Computed values

Calculations on the point defect Cr_B in c-boron nitride (charge -2, spin 5/2, about Td symmetry, nucleus: B with 4 N at 1.48 to 1.59 Å, 2.58 Å from the atom with the most spin, mean of 12 alike) with HSE06 hybrid DFT (remark: in a test radical the isotropic part was over 25% off the all-electron value) yield an isotropic ¹¹B hyperfine coupling constant of 2.21 MHz and an A_dip(¹¹B) (A∥ = A_iso + 2A_dip) of 1.12 MHz.